FeGeSi (space group #46) by DFT (PBEsol) → magnetic moment 0.3 Bohr magnetons per atom